Simulation summary

amorphous Zr83Ba17 oxide | r²SCAN+rVV10 (remark: a learned potential made the glass) | density ρ 5.35 g/cm³
a-Ge–As–Se (22 at.% Ge, 42 at.% As and 36 at.% Se) | r²SCAN+rVV10 (remark: a learned potential made the glass) | density ρ 4.621 g/cm³ | modulus of elasticity in tension 25.671 GPa | average coordination number Z 2.863 | average bond length 2.445 angstrom | ΔE$_{form}$ -0.041 eV/atom
amorphous silicon lanthanum phosphorus oxide (La/(Si+La+P) = 0.28, P/(Si+La+P) = 0.18) | r²SCAN+rVV10 (remark: a learned potential made the glass) | density ρ 3.561 g/cm³ | modulus of elasticity in tension 56.724 GPa | average cation coordination number 4.837 | average bond length 1.975 angstrom | ΔE$_{form}$ -3.116 eV/atom
a-Ga–Ge–Te (29 at.% Ga, 26 at.% Ge and 45 at.% Te) | r²SCAN+rVV10 (remark: a learned potential made the glass) | density ρ 5.405 g/cm³ | modulus of elasticity in tension 39.605 GPa | average coordination number Z 3.400 | average bond length 2.632 angstrom | ΔE$_{form}$ -0.120 eV/atom
amorphous Ge27As20Te53 | r²SCAN+rVV10 (remark: a learned potential made the glass) | density ρ 5.285 g/cm³ | modulus of elasticity in tension 22.113 GPa | average coordination number Z 2.757 | average bond length 2.620 angstrom | ΔE$_{form}$ 0.070 eV/atom
a-As–S (18 at.% As and 82 at.% S) | r²SCAN+rVV10 (remark: a learned potential made the glass) | density ρ 2.44 g/cm³
amorphous Sb39Ge5Se56 | r²SCAN+rVV10 (remark: a learned potential made the glass) | density ρ 5.150 g/cm³ | modulus of elasticity in tension 19.709 GPa | average coordination number Z 2.635 | average bond length 2.631 angstrom | ΔE$_{form}$ -0.166 eV/atom
amorphous Ge29Ga14Te57 | a learned potential | density ρ 5.292 g/cm³ | number density of atoms 30.777 atoms/nm³ | MCN 3.038
amorphous Hf78Y22 oxynitride with 33% N | r²SCAN+rVV10 (remark: a learned potential made the glass) | density ρ 8.86 g/cm³
amorphous titanium zinc oxide (Zn/(Ti+Zn) = 0.21) | r²SCAN+rVV10 (remark: a learned potential made the glass) | density ρ 4.206 g/cm³ | modulus of elasticity in tension 120.471 GPa | average cation coordination number 5.390 | average bond length 1.949 angstrom | ΔE$_{form}$ -3.042 eV/atom
a-SiSrON (33.6 at.% Si, 7.9 at.% Sr, 25.8 at.% O and 32.8 at.% N) | r²SCAN+rVV10 (remark: a learned potential made the glass) | density ρ 3.171 g/cm³ | modulus of elasticity in tension 128.476 GPa | average cation coordination number 4.512 | average bond length 1.977 angstrom | ΔE$_{form}$ -1.948 eV/atom
amorphous aluminum silicon magnesium oxide (Si/(Al+Si+Mg) = 0.29, Mg/(Al+Si+Mg) = 0.07) | r²SCAN+rVV10 (remark: a learned potential made the glass) | density ρ 2.89 g/cm³
amorphous silicon boron aluminum phosphorus oxide (B/(Si+B+Al+P) = 0.21, Al/(Si+B+Al+P) = 0.2, P/(Si+B+Al+P) = 0.17) | r²SCAN+rVV10 (remark: a learned potential made the glass) | density ρ 2.236 g/cm³ | modulus of elasticity in tension 55.026 GPa | average cation coordination number 3.860 | average bond length 1.595 angstrom | ΔE$_{form}$ -2.796 eV/atom
amorphous hafnium aluminum oxide (Al/(Hf+Al) = 0.4) | r²SCAN+rVV10 (remark: a learned potential made the glass) | density ρ 7.509 g/cm³ | modulus of elasticity in tension 156.271 GPa | average cation coordination number 5.776 | average bond length 2.015 angstrom | ΔE$_{form}$ -3.535 eV/atom
a-Al-Y-O (cation ratio Al:Y = 78:22) | r²SCAN+rVV10 (remark: a learned potential made the glass) | density ρ 3.611 g/cm³ | modulus of elasticity in tension 128.782 GPa | average cation coordination number 4.879 | average bond length 1.941 angstrom | ΔE$_{form}$ -3.364 eV/atom
amorphous boron germanium silicon oxide (Ge/(B+Ge+Si) = 0.34, Si/(B+Ge+Si) = 0.3) | r²SCAN+rVV10 (remark: a learned potential made the glass) | density ρ 2.648 g/cm³ | modulus of elasticity in tension 41.380 GPa | average cation coordination number 3.651 | average bond length 1.594 angstrom | ΔE$_{form}$ -2.363 eV/atom